DFT results

a substrate-free ZrO₂ film 6 cation layers thick, cut parallel to the (101) plane of the tetragonal P42/nmc crystal (indexed on a 3.6 × 3.6 × 5.2 Å cell, bare, doped with 1 N for O and 1 F for O per 45 Å² cell, dopants in the outermost cation layer) was studied in r²SCAN+rVV10 (remark: not checked against measurements), where its mean number of cations bound to N equals 4, its average N–ligand distance in the first coordination shell equals 2.110 angstrom, its mean N Bader charge equals -1.63 e, its mean number of cations bound to F equals 1, its average F–ligand distance in the first coordination shell equals 2.190 angstrom and its mean F Bader charge equals -0.82 e.